Computed values

Task: estimate the PBEsol+DMFT result for Cu<sub>3</sub>SeF<sub>8</sub> in C222 (fixed Cu<sub>3</sub>TeF<sub>8</sub> cell).
Answer: maximum PM-phase persistent d-shell moment 0.000 μ_B, maximum instantaneous local moment of a d shell 0.086 μ_B and mass enhancement m*/m 1.000

Q: What does PBEsol+DMFT give for Al6MoO12 in R-3?
A: The maximum PM-phase persistent d-shell moment is 0.000 μ_B and the maximum instantaneous local moment of a d shell is 1.539 μ_B.